Computed values

We ran PBE0 on Mg3Al2N4 in C2/c, no. 15 (+1.5% strain applied along the [001] axis) and found that its calculated minimum vertical band gap is 4.538 eV. When B2NP in P-6m2, no. 187 is calculated with optB88-vdW, the effective mass of electrons is 0.29 m0. When vacancy-ordered double perovskite cesium tin(IV) chloride (+2.4% biaxial strain parallel to (001), zero out-of-plane strain) is calculated with r2SCAN, the average nearest-neighbor distance ⟨d_NN⟩ is 2.746 angstrom, the shortest Cs–neighbor distance in the first coordination shell is 3.758 angstrom and the d_max from Cs to its first coordination shell is 3.799 angstrom. We ran SevenNet-0 (machine-learned potential) on LiLaTe2O8 in I-4, no. 82 and found that its mean atomic volume is 14 A^3/atom. We ran PET-MAD-S 1.6 (machine-learned potential) on MoIn2B2 in Imm2, no. 44 and found that its mean atomic volume is 16 A^3/atom. We ran PBE on GeSi5N8 in I-4, no. 82 (+3% biaxial strain parallel to (110), zero out-of-plane strain) and found that its effective mass of electrons is 0.47 m0. When MgGeP2 in R-3m is calculated with PBEsol, the mean atomic volume is 18 A^3/atom. When W3O8 in Cmmm, no. 65 (biaxially strained by -0.75% in the (001) plane) is calculated with AM05, the calculated energy gap is 0.0 eV. When Tl2Na2PBr in P4mm, no. 99 is calculated with MS2 (remark: doubtful: it includes the strain energy of another functional's geometry), the formation energy per atom is -0.4 eV per atom. When LuRhCo in Imma, no. 74 (biaxially strained by +3% in the (001) plane) is calculated with PBEsol, the length of lattice vector a is 5.019 angstrom, the b lattice parameter is 5.417 angstrom, the c lattice constant is 6.948 angstrom, the density ρ is 11.84 g/cc, the average nearest-neighbor distance ⟨d_NN⟩ is 2.633 angstrom and the shortest Rh–neighbor distance in the first coordination shell is 2.535 angstrom. We ran PBEsol on Re2WMoO12 in P4mm, no. 99 (biaxially strained by -0.8% in the (001) plane) (remark: doubtful) and found that its E(ε) − E(0) is 3.159 meV/atom. We ran r2SCAN on Pb2NiV2O8 in P2_1/m, no. 11 and found that its maximum local spin moment is 1.630 Bohr magnetons.